formula; method; result
Cu–0.11% Zr with a grain size of 120 nm and Σ5(100) twist grain boundaries; VASP (PBEsol) with Borisov's relation; "host-metal activation energy in the covered boundary 1.24 eV; solute concentration in the grain interior 0.051 at%; E_segr -0.983 eV; common logarithm of the failure time t_f in hours 5.86"
copper–titanium alloy (Ti content: 0.225%, grain size: 30 nm, boundary type: Σ5(310)); PBE; "host-metal activation energy in the covered boundary 1.37 eV; E_segr -1.00 eV"
aluminum–calcium alloy (Ca content: 0.23%, grain size: 60 nm, boundary type: Σ5(310)); our DFT code (PBE) with saddles; "host-metal activation energy in the covered boundary 1.06 eV; solute concentration in the grain interior 0.017 at%; E_segr -1.43 eV; common logarithm of the failure time t_f in hours 3.38"
copper–antimony alloy (Sb content: 0.3%, grain size: 40 nm, boundary type: Σ5(310)); PBE; "host-metal activation energy in the covered boundary 0.881 eV; E_segr -0.896 eV"
copper–magnesium alloy (Mg content: 0.3%, grain size: 40 nm, boundary type: Σ5(310)); our DFT code (PBE) with saddles; "host-metal activation energy in the covered boundary 1.24 eV; solute concentration in the grain interior 0.015 at%; E_segr -0.804 eV; common logarithm of the failure time t_f in hours 5.50"
copper–zirconium alloy (Zr content: 0.22%, grain size: 60 nm, boundary type: Σ5(310)); our DFT code (PBE) with saddles; "host-metal activation energy in the covered boundary 1.35 eV; solute concentration in the grain interior 0.029 at%; E_segr -1.63 eV; common logarithm of the failure time t_f in hours 6.33"